{"compound": "an O vacancy near the interface of HfO2/SiO2 on Si(001)", "system": "1.6 Å into the amorphous HfO2 from interface 2, the first interface of SiO2 with HfO2, at a site bonded to 3 Hf, Fermi level at the VBM of Si, against O2 molecules", "method": "HSE06 hybrid DFT", "remark": "one site in one model; not checked against measurements", "ΔHf (q = +1) [eV]": 4.12, "ΔHf (q = -1) [eV]": 7.49}
{"compound": "clean (0001)-oriented α-Al2O3 surface", "system": "Cl atom (in Cl3Si; bonded to Si; one of 2 alike) of reacted SiCl4 (split into Cl3Si (on Al and O) and Cl (on Al)), areal coverage of 0.73 per square nanometer", "method": "r2SCAN+rVV10", "remark": "other products may be lower", "d_Cl-Si [angstrom]": 1.99, "vertical distance above the highest heavy atom of the adsorbate-free surface [angstrom]": 2.7}
{"compound": "CaNiIn2", "space_group": "Cmcm", "system": "r2SCAN structure, axes a < c < b", "method": "r2SCAN + Boltzmann transport with a constant mean free path", "remark": "not checked against measurements", "three-axis average of the transverse orbital MR at a field-mean free path product of 100 T nm [%]": 2.3, "three-axis average of the transverse orbital MR at a field-mean free path product of 1000 T nm [%]": 50, "longitudinal orbital magnetoresistance Δρ/ρ at Bℓ = 100 T nm, averaged over three axes [%]": 0.72, "longitudinal orbital magnetoresistance Δρ/ρ at Bℓ = 1000 T nm, averaged over three axes [%]": 17}
{"compound": "gaseous NBr2⁻", "system": "triplet, in loosely held pieces, anion of: nitrogen dibromide", "method": "ωB97X-D3(BJ)", "shortest d(N–Br) [angstrom]": 1.770, "angle Br-N-Br [deg]": 0}